Calculated properties

VSbO5 in P4/nmm, #129 by rVV10 (remark: doubtful: it relaxed to a cell whose proportions differ from the given one's by over 8%) => lowest optical phonon at the zone centre (negative if imaginary) -95.12 cm⁻¹